Computed values

Calculations on AgCd2AlSe4 [I-42m] with a model fitted to full electron-phonon transport (PBEsol, on bands fitted to HSE06's, with spin-orbit coupling) yield a p-type PF_max (averaged over directions, model fitted to full electron-phonon matrix elements) of 6.6 μW/(cm K²).